Calculated properties

Q: What does HSEsol give for the Bi2Y3S (11-20) surface (P-3m1) (8.4 Å film) (remark: doubtful: it includes the strain energy of another functional's geometry)?
A: The γ_surf is 0.98 J/m2.

Q: What does DFT-HSE06 give for the GaNi2Ti (110) surface (P4/mmm) (6.4 Å film) (remark: doubtful: it includes the strain energy of another functional's geometry)?
A: The γ_surf is 1.48 J/m2.

Task: estimate the PET-OMat-S (machine-learned potential) result for the WGe2 (100) surface (Pnma) (9.5 Å film).
Answer: γ_surf 1.51 J/m2

Task: estimate the DFT-HSE06 result for the Al4GaCo5 (110) surface (P4/mmm) (8.0 Å film) (remark: doubtful: it includes the strain energy of another functional's geometry).
Answer: γ_surf 2.36 J/m2

Task: estimate the rigid-ion Morse (force field) result for the delta-AlLiO2 (110) surface (8.2 Å film).
Answer: γ_surf 2.44 J/m2

Q: What does DFT-HSE06 give for the AlTa (11-20) surface (P6_3/mmc) (8.7 Å film) (remark: doubtful: it includes the strain energy of another functional's geometry)?
A: The γ_surf is 2.35 J/m2.

Task: estimate the DFT-HSE06 result for the (100) surface of Ti2NiZn5 (I4/mmm) (5.7 Å film) (remark: doubtful: it includes the strain energy of another functional's geometry).
Answer: γ_surf 1.55 J/m2

Task: estimate the r2SCAN+SOC result for the CrRbSe2 (11-20) surface (R3m) (3.8 Å film).
Answer: γ_surf 0.30 J/m2

Task: estimate the DFT-PBEsol result for the PtCaGe (001) surface (P2_1/c) (7.0 Å film).
Answer: γ_surf 1.40 J/m2

Q: What does DFT-PBEsol give for the Al4Co5Fe (110) surface (P4/mmm) (6.0 Å film)?
A: The γ_surf is 2.47 J/m2.

Q: What does PET-OMat-S (machine-learned potential) give for the (001) surface of InSnSe3 (P-1) (21.6 Å film)?
A: The γ_surf is 0.27 J/m2.

Task: estimate the DFT-PBEsol result for the Al3PdCa2 (10-10) surface (P6_3/mmc) (14.5 Å film).
Answer: γ_surf 0.92 J/m2

Q: What does PET-OMAD-S (machine-learned potential) give for the (110) surface of AgCu3 (P4/mmm) (3.8 Å film)?
A: The γ_surf is 1.56 J/m2.

Task: estimate the r2SCAN+D3(BJ) result for the Na2FrAsS4 (100) surface (I-42m) (10.8 Å film).
Answer: γ_surf 0.36 J/m2

Task: estimate the DFT-r2SCAN result for the Co2BaF6 (11-20) surface (P-31m) (8.0 Å film).
Answer: γ_surf 0.56 J/m2

Q: What does DFT-HSE06 give for the Al5NiRh6 (010) surface (Cmmm) (12.6 Å film) (remark: doubtful: it includes the strain energy of another functional's geometry)?
A: The γ_surf is 2.27 J/m2.

Q: What does vdW-DF2 give for the Cu2NiCo2 (10-11) surface (R-3m) (8.5 Å film) (remark: doubtful: it includes the strain energy of another functional's geometry)?
A: The γ_surf is 1.78 J/m2.

Q: What does DFT-HSE06 give for the (10-11) surface of Ta2N (P-31m) (13.4 Å film) (remark: doubtful: it includes the strain energy of another functional's geometry)?
A: The γ_surf is 3.14 J/m2.

Task: estimate the DFT (LDA) result for the Tl2SeI4 (101) surface (I4/mmm) (17.6 Å film) (remark: doubtful: it includes the strain energy of another functional's geometry).
Answer: γ_surf 0.11 J/m2

Task: estimate the DFT (LDA) result for the NiCo2Ti2Si4 (11-20) surface (P-3m1) (7.6 Å film) (remark: doubtful: it includes the strain energy of another functional's geometry).
Answer: γ_surf 2.24 J/m2

Task: estimate the DFT-PBEsol result for the InZrSeS (11-20) surface (R3m) (3.6 Å film).
Answer: γ_surf 0.59 J/m2

Q: What does DFT-PBEsol give for the alpha-Rb2Te (010) surface (8.2 Å film)?
A: The γ_surf is 0.24 J/m2.

Task: estimate the MACE-MPA-0 (machine-learned potential) result for the Ca2H3Br (11-20) surface (P-3m1) (11.6 Å film).
Answer: γ_surf 0.51 J/m2

Q: What does DFT-PBEsol give for the (10-11) surface of Mn2Fe2Co (R-3m) (6.3 Å film) (remark: doubtful)?
A: The γ_surf is 3.32 J/m2.

Task: estimate the DFT (LDA) result for the GaNiFe2 (100) surface (I4/mmm) (3.5 Å film) (remark: doubtful: it includes the strain energy of another functional's geometry).
Answer: γ_surf 2.72 J/m2

Task: estimate the DFT-r2SCAN result for the PdF4 (100) surface (Fdd2) (11.5 Å film) (remark: doubtful: it includes the strain energy of another functional's geometry).
Answer: γ_surf 1.08 J/m2

Q: What does DFT (LDA) give for the Al2NP (110) surface (Pmc2_1) (6.0 Å film) (remark: doubtful: it includes the strain energy of another functional's geometry)?
A: The γ_surf is 1.04 J/m2.

Task: estimate the optB88-vdW result for the Cu6Pt (10-11) surface (R-3m) (6.9 Å film) (remark: doubtful: it includes the strain energy of another functional's geometry).
Answer: γ_surf 1.64 J/m2

Task: estimate the PET-OMat-S (machine-learned potential) result for the NiIrSi (100) surface (P4/nmm) (12.2 Å film) (remark: doubtful: the cell isn't fully relaxed).
Answer: γ_surf 2.04 J/m2

Q: What does DFT (LDA) give for the Th2NSbO (100) surface (I-4m2) (8.0 Å film) (remark: doubtful: it includes the strain energy of another functional's geometry)?
A: The γ_surf is 1.52 J/m2.

Q: What does optB86b-vdW+U give for the CrFrSe2 (11-20) surface (R-3m) (7.7 Å film) (remark: doubtful: it includes the strain energy of another functional's geometry)?
A: The γ_surf is 0.50 J/m2.

Q: What does DFT-r2SCAN give for the In3RhCa2 (10-10) surface (P6_3/mmc) (10.2 Å film)?
A: The γ_surf is 0.77 J/m2.